DFT results

WAlSr3N5 in C2/c, #15 by r2SCAN meta-GGA => average volume per atom 16.4 Å³ per atom
Fe2SBr2 in Cmcm, #63 by r²SCAN+rVV10 => average volume per atom 24.6 Å³ per atom